Simulation summary

(001)-oriented KSn3As3 surface in Pnma
functional: DFT-r2SCAN
r2SCAN molecular adsorption energy of CO2: -0.25 eV

(11-21)-oriented CaPd2Cu3 surface in P6/mmm
functional: DFT-r2SCAN
r2SCAN molecular adsorption energy of CO2: -1.10 eV

(104)-oriented PdCu3Au4 surface in P4/mmm
functional: DFT-r2SCAN
r2SCAN molecular adsorption energy of CO2: -0.13 eV

(10-11)-oriented CdMo6Se8 surface in R-3
functional: DFT-r2SCAN
r2SCAN molecular adsorption energy of CO2: -0.36 eV